Task: estimate the DFT (PBEsol) result for TaVN2 (Cmc21, orthorhombic).
Answer: bulk modulus 356 GPa

Task: estimate the TM result for Ti3Mg2 (R-3m).
Answer: density of states within about 0.2 eV of the Fermi level 1.156 states/eV per atom, spin polarisation near the Fermi level -4.31 % and largest spin moment on one atom 0.667 μB

Task: estimate the MACE-MPA-0 (machine-learned potential) result for Ti6In2N (P4/mmm, tetragonal).
Answer: volume 16.4 Å³ per atom

Q: What does r2SCAN+D3(BJ) give for Al2HfN2 (R-3m)?
A: The density of states within about 0.2 eV of the Fermi level is 0.292 states/eV per atom.

Q: What does DFT (LDA) give for KBrCl2 (R-3m, rhombohedral)?
A: The hole mass (harmonic mean over directions) is 1.876 m_e, the highest zone-centre vibration of the computed cell is 282.5 cm⁻¹ and the energy of mixing from KBr3 and KCl3 in the R-3m structure is -76.91 meV/atom.

Task: estimate the WC result for Ti2WNi (P4/mmm).
Answer: energy of formation -0.22 eV per atom

Q: What does optB88-vdW give for Ti2PtNiGe2 (P-4m2, tetragonal)?
A: The energy of formation is -0.77 eV per atom.

Task: estimate the LDA (VWN) result for Pb5ZnS6 (P-3m1) (remark: doubtful: the gap is so narrow that the bands may be crossed or inverted).
Answer: calculated smallest direct gap 0.288 eV

Q: What does SevenNet-l3i5 (machine-learned potential) give for Ta2ZnAl (I4/mmm, tetragonal)?
A: The energy of formation is -0.17 eV per atom.

Task: estimate the r2SCAN-L result for SrCaO4 (C2) (+1.5% biaxial strain in the (001) plane).
Answer: volume 14.1 Å³ per atom

Q: What does DFT (PBEsol) give for ScGaAl2N4 (Cmmm, orthorhombic) (under uniaxial strain of +1.5% in the [100] direction, other dimensions fixed)?
A: The lowest optical phonon at the zone centre (negative if imaginary) is 164.8 cm⁻¹.

Q: What does DFT (PBEsol) give for InScO3 (Imma, orthorhombic)?
A: The mean electronic relative permittivity is 5.236, the long-wavelength refractive index (mean over directions) is 2.288 and the lowest optical phonon at the zone centre (negative if imaginary) is -34.71 cm⁻¹.